When Sr2AgAu4Al3 intermetallic (P-4m2, no. 115) is calculated with r2SCAN, the permittivity at 633 nm (ε1) is -15 and the permittivity at 633 nm (ε2) is 12.
We ran r2SCAN on Ba3Au2In9 intermetallic (Immm, no. 71) and found that its permittivity at 633 nm (ε1) is -6.4 and its permittivity at 633 nm (ε2) is 25.